At the r2SCAN level, WC (tungsten monocarbide) in P6̄m2 (WC-type crystal, [21̄1̄3] tensile test, cell otherwise free to relax) (remark: past the first instability in r2SCAN) shows a length of the most stretched W–C bond at 15% tensile strain of 2.484 Å, a length of the most stretched W–C bond at 17.5% tensile strain of 2.535 Å and a length of the most stretched W–C bond at 20% tensile strain of 2.587 Å.